DFT-HSE06 run on Tl3CePu2S6 (space group C2/m) finished: calculated electronic band gap = 2.33 eV
DFT-HSE06 run on Sr2H2S (space group P-3m1) finished: calculated electronic band gap = 2.85 eV